Simulation summary

Formula; Case; Functional; Remark; Shortest bond length Mo-Mo [Å]; Longest bond length Mo-Mo [Å]; Bond length Mo-Si (to the adsorbate) [Å]
pristine Mo(110); "surface Mo atom (bonded to 10 Mo, and to Si of the adsorbate; 0.1 Å above the adsorbate-free surface's top heavy atom) beside reacted SiMe3(NMe2) (split into C4H12NSi (on Mo) and CH3 (on Mo)), coverage 0.89 per nm²"; r2SCAN+rVV10; other products may be lower; 2.68; 3.17; 2.77